Task: estimate the DFT-PBE result for a freestanding sheet of monoclinic SbVSe4 in No. 10 (layer number N = 1).
Answer: density of states within about 0.2 eV of the Fermi energy 0.657 states/eV per atom and largest local spin magnetic moment μ_spin 1.125 Bohr magnetons